| Compound | Space group | Functional | Work function [eV] |
|---|---|---|---|
| trigonal Fe8 Ga1(01-12) surface | P-3m1 | r2SCAN | 4.3 |